Computed values

Calculations on the (110) face of MnAl (Pm-3m) (6.2 Å thin film) with HSE06 hybrid DFT (remark: doubtful: it includes the strain energy of another functional's geometry) yield a surface energy per unit area of 1.2 J m⁻².
With HSE06 hybrid DFT, we obtain for the (100) face of CrB-type TiB (4.9 Å thin film) (remark: doubtful: it includes the strain energy of another functional's geometry) a surface energy per unit area of 3.6 J m⁻².
Calculations on the (110) surface of LiAlTe2 (I-42d) (15.7 Å film) with HISS (remark: doubtful: it includes the strain energy of another functional's geometry) yield a surface energy per unit area of 0.4 J m⁻².
With MEAM (force field), we obtain for the (11-20) face of Co2Cu5 (R-3m) (6.2 Å thin film) a surface energy per unit area of 1.6 J m⁻².
Calculations on the (11-20) face of Co4Pd2Ni (R3m) (6.4 Å thin film) with MACE-MPA-0 (machine-learned potential) yield a surface energy per unit area of 1.9 J m⁻².
With optB88-vdW, we obtain for the (100) face of SrIrBN (P4/nmm) (16.9 Å thin film) (remark: doubtful: it includes the strain energy of another functional's geometry) a surface energy per unit area of 1.8 J m⁻².
With DFT (PBEsol), we obtain for the (010) surface of Ca2MgWO6 (P21/c) (11.1 Å film) a surface energy per unit area of 1.4 J m⁻².
With r2SCAN meta-GGA, we obtain for the (100) face of Sc5Fe (C2/m) (20.4 Å thin film) a surface energy per unit area of 1.1 J m⁻².
Calculations on the (100) face of Cu3Al5 (C2/m) (4.6 Å thin film) with r2SCAN meta-GGA yield a surface energy per unit area of 1.2 J m⁻².
With MEAM (force field), we obtain for the (010) surface of MnNi5 (Cmmm) (15.7 Å film) a surface energy per unit area of 1.9 J m⁻².
Calculations on the (010) face of Mn2HfWO8 (Cmmm) (3.5 Å thin film) with DFT (PBEsol) (remark: not the ground state) yield a surface energy per unit area of 0.5 J m⁻².
With DFT-LDA, we obtain for the (110) face of Y5Cu4Ga (P4/mmm) (7.3 Å thin film) (remark: doubtful: it includes the strain energy of another functional's geometry) a surface energy per unit area of 1.3 J m⁻².
With DFT (PBEsol), we obtain for the (10-10) face of Ag2V3S6Te (P-62m) (4.7 Å thin film) a surface energy per unit area of 1.2 J m⁻².
Calculations on the (11-20) face of ZnHfN2 (P3m1) (9.7 Å thin film) with vdW-DF2 (remark: doubtful: it includes the strain energy of another functional's geometry) yield a surface energy per unit area of 1.5 J m⁻².
Calculations on the (100) face of Hg3STe2 (Imm2) (6.7 Å thin film) with vdW-DF-cx (remark: doubtful: it includes the strain energy of another functional's geometry) yield a surface energy per unit area of 0.3 J m⁻².
With DFT-LDA, we obtain for the (010) face of TiAl2 (Pmmn) (7.5 Å thin film) (remark: doubtful: it includes the strain energy of another functional's geometry) a surface energy per unit area of 1.7 J m⁻².
With DFT (PBEsol), we obtain for the (100) face of ordered Hf0.5Ti0.5N (C2/m) (4.6 Å thin film) a surface energy per unit area of 3.1 J m⁻².
With r2SCAN meta-GGA, we obtain for the (100) face of SrYSe2F (P4/nmm) (10.1 Å thin film) (remark: doubtful: it includes the strain energy of another functional's geometry) a surface energy per unit area of 0.8 J m⁻².
Calculations on the (001) face of AgAsS (Pnma) (14.8 Å thin film) with HISS (remark: doubtful: it includes the strain energy of another functional's geometry) yield a surface energy per unit area of 1.0 J m⁻².
Calculations on the (100) face of NbPd7 (I4/mmm) (3.9 Å thin film) with r2SCAN meta-GGA yield a surface energy per unit area of 1.8 J m⁻².
Calculations on the (110) face of ordered Rb0.5K0.5Au (Amm2) (10.0 Å thin film) with DFT (PBEsol) yield a surface energy per unit area of 0.2 J m⁻².
Calculations on the (110) face of CaPb (P4/mmm) (15.1 Å thin film) with SOGGA (remark: doubtful: it includes the strain energy of another functional's geometry) yield a surface energy per unit area of 0.6 J m⁻².
With BEEF-vdW, we obtain for the (11-20) surface of KLiS (P63/mmc) (6.2 Å film) a surface energy per unit area of 0.5 J m⁻².
Calculations on the (010) face of In3BiTe (P2_1/m) (7.1 Å thin film) with DFT (PBEsol) yield a surface energy per unit area of 0.3 J m⁻².